Simulation summary

diplatinum silicide (No. 139) | r²SCAN | density 15.00 g/cm³ | cohesive energy 6.09 eV/atom | states at Fermi level 0.23 per eV per atom; vs measured: density 16.268 g/cm³ (X-ray)
Rh3Ir (Pmma) | GGA-PBE | density 14.68 g/cm³ | energy above competing phases 23 meV/atom | cohesive energy 6.12 eV/atom | states at Fermi level 1.37 per eV per atom
La₃Fe₂H₁₃ (No. 166) | r²SCAN | density 4.25 g/cm³ | cohesive energy 3.35 eV/atom
CaPtSi (I41md) | r²SCAN | density 7.03 g/cm³ | energy above competing phases 20 meV/atom | cohesive energy 5.19 eV/atom | states at Fermi level 0.41 per eV per atom
NdScTe3 (R3c) | r²SCAN | density 5.50 g/cm³ | energy above competing phases 74 meV/atom
AlSbO4 (I41md) | r²SCAN | density 5.76 g/cm³ | energy above competing phases -110 meV/atom | cohesive energy 5.23 eV/atom
ScSb₂O₄Cl (No. 123) | r²SCAN | density 5.47 g/cm³ | energy above competing phases 4 meV/atom | cohesive energy 4.86 eV/atom
Rb₃TaS₄ (No. 114) | r²SCAN+rVV10 | density 3.68 g/cm³ | energy above competing phases 35 meV/atom | cohesive energy 4.36 eV/atom